Simulation summary

1. CaLaPt₂Si₄ (space group Amm2, No. 38): PET-OMat-S (machine-learned potential) E_form -0.92 eV per atom
2. Sc₂Cu₂Al₂InSn (space group Cmmm, No. 65): mBEEF (remark: doubtful: it includes the strain energy of another functional's geometry) E_form -0.37 eV per atom